Task: estimate the DD-r2SCAN result for a vacancy–H defect pair (V_O–H_i) in InGaZnO4 [P2/m] (cation-ordered structure, O site coordinated by 3 In + 1 Zn, average distance 2.12 Å, total magnetic moment 1 μB for q = +2 and 0 μB for q = +1, metastable configuration for q = +1) (remark: one charge is never the lowest (negative U); the pair isn't bound at some charges; one vibration describes it poorly; such barriers missed their lab check, and real ones can be far lower).
Answer: Marcus capture barrier (electron capture at charge +2) 0.00 eV, classical capture barrier from the configuration-coordinate curves (hole capture at charge +1) 0.75 eV and Marcus capture barrier (hole capture at charge +1) 0.66 eV